crystal  space group  case  theory  remark  surface energy [J/m²]
BaIrCu  C2/m  (100) surface, 21.2 Å film  hybrid DFT (HSE06)  doubtful: it includes the strain energy of another functional's geometry  0.49
Tl2S2Te  Cmc21  (110)-oriented surface, 17.8 Å slab  DFT (LDA)  doubtful: it includes the strain energy of another functional's geometry  0.38
Ag2SiTe3  Cc  (010)-oriented surface, 19.9 Å slab  MACE-MPA-0 (machine-learned potential)  -  0.19
AuSn2Sb  R-3m  (11-20)-oriented surface, 4.2 Å slab  DFT (r2SCAN)  -  0.43
Nb3As2P  Imm2  (010) surface, 5.1 Å film  MACE-MPA-0 (machine-learned potential)  -  2.29
MgSc2SnO6  P-3m1  (10-10)-oriented surface, 5.8 Å slab  HSEsol  doubtful: it includes the strain energy of another functional's geometry  0.95
ZrNi2Al5  I4/mmm  (100)-oriented surface, 10.0 Å slab  PET-MAD-S 1.6 (machine-learned potential)  -  1.86
MoNi2  I4/mmm  (001)-oriented surface, 21.5 Å slab  DFT (PBEsol)  -  2.48
HfSbTe  Immm  (100)-oriented surface, 3.8 Å slab  DFT (PBEsol)  -  0.96
La2Sb  I4/mmm  (100)-oriented surface, 4.6 Å slab  WC  -  1.02
In2Ga2S5Se  C2  (100)-oriented surface, 13.9 Å slab  DFT (r2SCAN)  doubtful: the cells may differ in a second way, such as a distortion that only some of them made, so their differences needn't come from the stated change  0.14
CoFe  Pm-3m  (110) surface, 5.9 Å film  DFT (r2SCAN)  -  2.72
InAl3As3Sb  R3m  (11-20)-oriented surface, 10.4 Å slab  WC  doubtful: it includes the strain energy of another functional's geometry  0.65
Ta3Mo2Fe  P4/mmm  (101)-oriented surface, 9.0 Å slab  EAM (force field)  -  2.67
PdZnF6  R-3  (11-20)-oriented surface, 7.5 Å slab  PET-OMat-S+D3(BJ) (machine-learned potential)  -  0.82
ordered Mg0.6Zn0.4  Immm  (100)-oriented surface, 8.8 Å slab  r2SCAN+D3(BJ)  -  1.13
IrCo5Al6  Cmmm  (010)-oriented surface, 12.1 Å slab  vdW-DF-cx  doubtful: it includes the strain energy of another functional's geometry  2.59
ScAuZnAl  F-43m  (110)-oriented surface, 6.8 Å slab  optB88-vdW  doubtful: it includes the strain energy of another functional's geometry  1.16
Sc5FeZn4  P4/mmm  (110) surface, 6.8 Å film  DFT (r2SCAN)  doubtful  1.39
Fe3Al2  Fdd2  (100)-oriented surface, 8.6 Å slab  DFT (r2SCAN)  doubtful: it includes the strain energy of another functional's geometry  1.76
AuSnAs  C2  (100) surface, 6.7 Å film  hybrid DFT (HSE06)  doubtful: it includes the strain energy of another functional's geometry  0.39
SrHOI  Pnma  (010) surface, 10.5 Å film  DFT (PBEsol)  -  0.48
Rb2MgCl2Br2  I4/mmm  (100)-oriented surface, 10.0 Å slab  vdW-DF-cx  doubtful: it includes the strain energy of another functional's geometry  0.35
CdHg4STe4  Imm2  (100) surface, 6.8 Å film  DFT (r2SCAN)  -  0.20